{"formula": "Ru₂RhNiAl₄", "sg": "Pmm2", "case": "-2% [100] uniaxial strain", "xc": "HISS", "computed band gap [eV]": 0.00}
{"formula": "PbSn", "sg": "Pmma", "xc": "WC", "computed band gap [eV]": 0.00}
{"formula": "BaZn₂O₃", "sg": "Immm", "xc": "HISS+SOC", "computed band gap [eV]": 4.00}
{"formula": "Li₂ZnCdIn₂Se₆", "sg": "P1", "xc": "HSE06", "computed band gap [eV]": 2.15}
{"formula": "In₂GaF₅", "sg": "I4mm", "case": "+2% [110] uniaxial strain", "xc": "GW (G0W0@r2SCAN)", "computed band gap [eV]": 4.86}
{"formula": "GeSi6C7", "sg": "I-4m2", "xc": "HSE06", "computed band gap [eV]": 2.24}
{"formula": "BeCu₂SiTe₄", "sg": "I4̄2m", "xc": "LDA", "remark": "doubtful: the gap is so narrow that the bands may be crossed or inverted", "computed band gap [eV]": 0.04}
{"formula": "Mo₅PtAl₂", "sg": "P4̄m2", "xc": "HISS", "computed band gap [eV]": 0.00}
{"formula": "Mo", "sg": "Im-3m", "case": "+0.5% uniaxial strain along [110]", "xc": "revTPSS", "computed band gap [eV]": 0.00, "experimental value": "unstrained Mo (Im-3m): band gap = 0 eV (a metal, no gap)"}
{"formula": "Ca₄N₂ClI", "sg": "P6̄m2", "case": "external pressure of 4 GPa", "xc": "TPSSh", "computed band gap [eV]": 3.01}
{"formula": "Sc3Ge", "sg": "Pm-3m", "xc": "mBEEF", "computed band gap [eV]": 0.00}
{"formula": "Zn₈SeTe₇", "sg": "P4̄m2", "xc": "BLYP+D3(BJ)", "computed band gap [eV]": 1.27}
{"formula": "Pb₄SnTe₅", "sg": "R3̄m", "xc": "HISS+SOC", "computed band gap [eV]": 0.20, "experimental value": "Pb0.8Sn0.2Te (alloy, Fm-3m): band gap = 0.21 eV (300 K, p-type, electrolyte contact, near-surface region, capacitance-voltage extrapolation)"}
{"formula": "NbW₄Mo", "sg": "C2/m", "case": "[010] axis strained by +3%, remaining dimensions unchanged", "xc": "HSE06", "computed band gap [eV]": 0.00}
{"formula": "TiMg₂", "sg": "P6/mmm", "xc": "rSCAN", "computed band gap [eV]": 0.00}
{"formula": "CdZn₂SSe₂", "sg": "I4̄m2", "case": "at the lattice parameters of MgZn₂SSe₂", "xc": "PBEsol+D3", "computed band gap [eV]": 1.36}